Computed values

Formula  Space group  Functional  ΔEf [eV atom⁻¹]
CuAgSr2S2F2  P-4m2  PBEsol  -2.06